Computed values

When gaseous CCl2BrI (name: bromodichloroiodomethane) is calculated with ωB97X-D3(BJ), the zero-point energy is 0.232 eV, the lowest harmonic wavenumber is 136 cm-1 and the highest harmonic wavenumber is 816 cm-1.

We ran r2SCAN+rVV10 on a free-standing (001) film of 6 cation layers cut from antipolar orthorhombic (Pbca) Hf0.5Zr0.5O2 (indexed on a 10.0 × 5.2 × 5.1 Å cell, Hf and Zr in alternate planes, at -3% biaxial strain, bare) (remark: this method missed its lab check) and found that its change from the bulk in the spacing between cation layers 1 and 2 (counted from the surface, mean of both faces) is -1.1 %, its change from the bulk in the spacing between cation layers 2 and 3 (counted from the surface, mean of both faces) is 0.1 % and its change from the bulk in the spacing between cation layers 3 and 4 (counted from the surface, mean of both faces) is -0.1 %.

When an O atom (bonded to 2 Ga and 1 Zn; 3.06 Å from the defect) at interstitial H (charge -1; as H on metal; nearest metals Zn at 1.7 Å, Zn at 1.7 Å, In at 2.6 Å, Ga at 3.3 Å and Zn at 3.3 Å) in amorphous InGaZnO₄ is calculated with r²SCAN (remark: such values missed their lab check; a learned potential made the glass; usually not the lowest form at this charge), the quadrupole coupling C_Q of ¹⁷O is 5.02 MHz and the field-gradient asymmetry η is 0.72.

We ran scalar-relativistic CCSD(T) on the C + Sc system (two neutral atoms in free space) (lowest state found, head-on (180° c.m. scattering), c.m. energies) (remark: not checked against measurements) and found that its distance of closest approach (at 1000 eV) is 0.3239 Å and its distance of closest approach (at 3000 eV) is 0.1956 Å.

When an O atom (bonded to 2 Ga and 1 Zn at 1.84 to 1.91 Å) in amorphous oxide of Ga and Zn in the atomic ratio 2:1 (no defects, quench #1) is calculated with LAK on r2SCAN geometries (remark: such values missed their lab check; a learned potential made the glass), the quadrupole coupling C_Q of ¹⁷O is 5.22 MHz.

We ran r2SCAN on r2SCAN+rVV10 geometries on an O atom (in CO; bonded to C, and to 3 Ta of the surface) of the adsorbed product of the step Ru(dmbd)(CO)3 → Ru(dmbd)(CO)2* + CO* (dmbd = 2,3-dimethylbutadiene) on clean Ta(110) surface (0.81 nm⁻² coverage) (remark: the product may have lower forms) and found that its Bader charge of O (ground state) is -1.24 e, its Bader charge of O (with the core hole, counting its charge) is -0.80 e and its adsorbate's gain of Bader electrons with the core hole (which overstates the charge transfer) is 0.75.

We ran RPBE//rev-vdW-DF2 on Si-terminated IrSi(011) bearing a SiF adlayer (axes b < a < c) (surface cell area 1.57 nm²) (remark: not checked against measurements) and found that its mean formation energy per adsorbate (10.2 per nm², against HF(g), SiH4(g) and H2(g)) is -1.17 eV.

We ran ωB97X-D3(BJ) on gaseous AlH2Br⁺ (doublet, cation of: bromodihydridoaluminium) and found that its highest Hirshfeld spin population on one H atom is 0.30 and its Hirshfeld spin population on the Br atom is 0.54.

We ran HSE06 on r2SCAN geometries on an In atom (bonded to 5 O and 1 H; to 6 O without the defect; 2.06 Å from the defect) at an O vacancy holding one H (charge +1; as H on metal; the missing O was bonded to 1 In and 2 Ga; nearest metals Ga at 1.8 Å, Ga at 2.2 Å, In at 2.3 Å, In at 3.2 Å and Ga at 3.2 Å) in amorphous oxide of In and Ga in the atomic ratio 3:1 (remark: such values missed their lab check, which had only other elements; a learned potential made the glass) and found that its quadrupole coupling C_Q of ¹¹⁵In is 205 MHz.

We ran B2GP-PLYP-D3(BJ)//ωB97X-D3(BJ) on the appearance of I⁺ from gaseous FeI₃ under electron impact (co-products: FeI₂ + 2 e⁻) (remark: not checked against measurements; includes a large, rough spin-orbit shift) and found that its thermochemical threshold energy at 0 K is 11.49 eV.

When a Zn atom (bonded to 4 O; 2.15 Å from the defect) at an O vacancy (charge +2; the missing O was bonded to 1 In, 1 Ga and 2 Zn; nearest metals Ga at 2.0 Å, Zn at 2.1 Å, Zn at 2.6 Å, In at 2.7 Å and Zn at 3.2 Å) in a-In–Ga–Zn–O with cation ratio In:Ga:Zn = 1:1:4 is calculated with HSE06 on r2SCAN geometries (remark: such values missed their lab check; a learned potential made the glass; includes a lasting rearrangement of the glass), the quadrupole coupling C_Q of ⁶⁷Zn is 35.8 MHz.

We ran transition-state theory on optB88-vdW//r2SCAN+rVV10 on (cyclopentadienyl)tris(dimethylamido)hafnium adsorbed on a full inhibitor layer of 1-octanethiol (bound by OctSH → C8H17S* + ½ H2; 6.1 per nm²), less one molecule per cell, on bare Cu(111) (1.48 nm² cell) (remark: not checked against measurements; with estimated vibrations) and found that its log10 of the rate constant of molecular desorption in s⁻¹ (150 °C) is 10.8 and its log10 of the rate constant of molecular desorption in s⁻¹ (250 °C) is 12.4.